Calculated properties

When O-site N (site 3 of 3) in monoclinic double perovskite HfLa₂MgO₆ (with 8.33% nitrogen) is calculated with DFT (PBEsol), the net spin moment of the cell is 1 μB and the largest spin moment on one atom is 0.621 μB.
When tetragonal IrFe₅ (P4/mmm, no. 123) is calculated with r²SCAN+rVV10, the net moment is 2.45 μB per atom.
When a (010)-oriented film of Cs₂HOCl (film thickness ~9 Å, plane indexed on the ordered lattice) is calculated with HISS, the calculated smallest direct gap is 5.363 eV.
When a neutral Zr monovacancy in hexagonal AuZr₂C (P6₃/mmc, no. 194) (32-atom supercell) is calculated with optB88-vdW, the density of states within about 0.4 eV of the Fermi level is 0.697 states/eV per atom.
When a neutral Zr monovacancy in orthorhombic Ti₂ZrN (Cmmm, no. 65) (relative to the pure elements, supercell of 36 atoms) is calculated with r²SCAN+rVV10, the defect formation energy is 4.79 eV.
When Zr-site Fe in cubic V₂ZrO₇ (Pa3̄, no. 205) (1 out of 4) is calculated with DFT (r2SCAN), the lattice constant a is 8.774 Å, the mean distance from the doped site to its 6 nearest neighbours is 1.892 Å and the change in volume per atom is -4.634 %.
We ran BLYP on TiRhCu (I4mm) and found that its density of states within about 0.2 eV of the Fermi level is 0.492 states/eV per atom and its mean Fermi velocity is 2.948 10⁵ m/s.
When S-site I (site 2 of 3) in orthorhombic ScNaP₂S₆ (Fdd2, no. 43) (1 out of 24) is calculated with hybrid DFT (HSE06), the calculated widest gap near the Fermi level is 1.285 eV, the calculated gap between filled and empty levels is 1.251 eV, the net spin moment of the cell is 1 μB and the largest spin moment on one atom is 0.224 μB.
We ran DFT (PBEsol) on I-site Br in orthorhombic RbH₂SeI (Pmma, no. 51) (1 out of 8) and found that its calculated widest gap near the Fermi level is 3.508 eV and its calculated gap between filled and empty levels is 3.508 eV.
We ran DFT (PBEsol) on cubic InAg₂Zr (Fm3̄m, no. 225) and found that its energy of formation is -0.19 eV per atom.
When a (110)-oriented surface of cubic NaKRbSb (F4̄3m, no. 216) (5.8-Å-thick slab) is calculated with DFT (PBEsol), the surface energy is 0.19 J/m².
We ran hybrid DFT (HSE06) on a (010)-oriented surface of monoclinic ZrY₅Sb₆ (C2/m, no. 12) (19.3-Å-thick slab) and found that its density of states within about 0.2 eV of the Fermi level is 0.220 states/eV per atom.
We ran HSE06+D3(BJ) on S substituting for Br in ThBrCl (P21/m) (1 in 8) and found that its substitution energy is 0.23 eV.
We ran hybrid DFT (HSE06) on the (010) surface of V7Ru5 (Cmmm) (12.6 Å film) (remark: doubtful: it includes the strain energy of another functional's geometry) and found that its surface energy is 2.64 J/m².
When orthorhombic CoNb₆Ta₂ (Immm, no. 71) is calculated with PET-OMat-S (machine-learned potential), the energy of mixing from Ta8Co and Nb8Co in the I4/mmm structure is 9.328 meV/atom.
We ran r²SCAN+SOC on Al-site Sc (6-fold site) in trigonal Al₃Cu₂ (P3̄m1, no. 164) (1 out of 27) and found that its density of states within about 0.4 eV of the Fermi level is 0.276 states/eV per atom.